First-principles data

Sc$_2$TaBiN$_4$ [P$\bar{6}$m2], uniaxially strained by +3% along [1$\bar{1}$00], zero transverse strain; PET-OMAD-S (machine-learned potential); total energy per atom referenced to zero strain 12.68 meV/atom; σ (uniaxial, tension positive) 10.71 GPa
Ni$_5$S$_8$ [C2/m], +1% equibiaxial strain in (001); DFT (PBEsol); near-Fermi-level density of states (DOS, window half-width ≈ 0.4 eV) 0.580 states/eV per atom
Co$_5$AgCu$_2$ [Pm], +0.8% equibiaxial strain in (100); DFT (PBE); near-Fermi-level density of states (DOS, window half-width ≈ 0.2 eV) 1.033 states/eV per atom; spin polarization near the Fermi level -72.14 %; highest spin magnetic moment among all atomic sites 1.725 Bohr magnetons; total energy per atom referenced to zero strain 1.205 meV/atom; average of the two in-plane principal stresses (tension taken as positive) 2.016 GPa
Ge$_3$SeTe$_2$ [C2/m]; BLYP (remark: doubtful: it includes the strain energy of another functional's geometry); formation enthalpy -0.02 eV atom⁻¹